Formula & Symmetry & Functional & Bulk modulus [GPa] \\
\hline
Y2PdGe2 & P4/mbm & DFT-PBEsol & 101 \\